First-principles data

Crystal, Symmetry, Theory, Heat of formation [eV per atom], measured
Sc2Ru2In, #127, r2SCAN, -0.41, -
Zr4O3, #166, PBEsol, -2.17, -
Ag4O2N2S, #33, r2SCANh, -0.04, -
YBi3Mg10O16, #1, r2SCAN, -2.56, -
3R-WS2, -, vdW-DF3-opt2, -0.90, WS2 (P63/mmc): formation enthalpy = -62 kcal/mol (298 K)
KSnAs, #164, r2SCAN+rVV10, -0.48, -
SnGe9, #119, r2SCAN+rVV10, 0.03, -
Mg29Zn8Sc2O40, #25, r2SCAN, -2.71, -
NiCuZnSn, F-43m, r2SCAN, -0.02, -
MgHfAs2, R-3m, r2SCAN, -0.94, -
BaDyAgSe3, Cmcm, r2SCAN, -1.81, -
Li3AlTe3, #36, r2SCAN+rVV10, -0.93, -